DFT (r2SCAN) predicts that the (012) surface of orthorhombic Ge1 Nb1 Rh1 in Pnma has a work function of 4.34 eV.
r2SCAN+rVV10 predicts that the (10-1) surface of monoclinic Sn1 Te3 in P21/m has a work function of 4.11 eV.
DFT (r2SCAN) predicts that the (10-1) surface of monoclinic Ge1 Sc6 Se5 in C2/m has a work function of 3.10 eV.
r2SCAN+rVV10 gives the (110) surface of B2 ScAl a work function of 3.81 eV.
DFT (r2SCAN) gives the (10-11) surface of rhombohedral Pd3 Se2 in R32 a work function of 4.87 eV.
DFT (r2SCAN) gives the (11-3) surface of monoclinic Ti4 V3 in P21/m a work function of 4.26 eV.
DFT (r2SCAN) predicts that the (001) surface of ErIrGe2 in Immm has a work function of 2.89 eV.
DFT (r2SCAN) gives the (10-12) surface of ScPtAl in P63/mmc a work function of 3.79 eV.
DFT (r2SCAN) predicts that the (110) surface of tetragonal Co3 Ga4 Mn1 in P4/mmm has a work function of 4.73 eV.
DFT (r2SCAN) predicts that the (112) surface of tetragonal Cu4 Si3 Sr1 in P4/mmm has a work function of 4.04 eV.
DFT (r2SCAN) gives the (100) surface of tetragonal Ba1 Pd2 Sb2 in P4/nmm a work function of 3.83 eV.
DFT (r2SCAN) gives the (01-12) surface of trigonal Ba5 Cr5 O14 in P-3m1 a work function of 3.67 eV.
DFT (r2SCAN) gives the (101) surface of HoTi2Ga4 in I4/mmm a work function of 4.48 eV.
DFT (r2SCAN) predicts that the (11-20) surface of D019 Fe3Ga has a work function of 4.17 eV.
DFT (r2SCAN) gives the (100) surface of Hf5VSi4 in P4/m a work function of 3.66 eV.
r2SCAN+rVV10 predicts that the (11-21) surface of SrPt5 in P6/mmm has a work function of 4.64 eV.